K–K pair (neutral atoms, isolated), zero of energy at infinitely separated atoms, lowest electronic state obtained | scalar-relativistic CCSD(T) (remark: not checked against measurements) | V(r = 3 Å) -0.122 eV | V(r = 3.25 Å) -0.332 eV
wurtzite ZnO (P63mc), N on O's site next to a vacancy of Zn, charge +1, spin 1, about C1 symmetry, nucleus: O with 4 Zn at 1.93 to 2.00 Å, 3.18 Å from the atom with the most spin | DD-PBE0 on HSE06 geometries | ¹⁷O isotropic hyperfine coupling constant -3.91 MHz | anisotropic ¹⁷O hyperfine coupling constant b (A∥ = a + 2b) -1.47 MHz | ¹⁷O quadrupole coupling constant -0.61 MHz | spin-up minus spin-down electron count in the atom's Voronoi cell 0.016 electrons